When Sc on Al's site in α-Al2O3 (R-3c) (neutral) is calculated with DFT-PBEsol, the separation between the scandium atom and each of its 3 nearest oxygen atoms is 1.97 Å, the radial force constant kr between Sc and each of its 3 nearest O neighbours is 10.8 eV/Å², the distance from Sc to each of its 4th through 6th closest O neighbors is 2.13 Å and the bond-stretching force constant k between Sc and its 4th through 6th closest O atoms is 3.6 eV/Å².